Zr₅Sb₃As in P6₃/mcm | HSE06 | average DOS within approximately ±0.4 eV of the Fermi level: 0.445 states/eV per atom
nickel boride NiB in Cmcm, neutral B-site vacancy (VB), 24-site supercell | PBEsol | average DOS within approximately ±0.4 eV of the Fermi level: 0.350 states/eV per atom